At the EAM (force field) level, cubic MoFe4Au in No. 216 (under biaxial strain of +1% in the (001) plane) shows an atomic volume of 13.3 Å3/atom.